Simulation summary

compound & space group & functional & bulk elastic modulus [GPa] \\
\hline
delafossite InCuO2 & R-3m & DFT (PBEsol) & 134 \\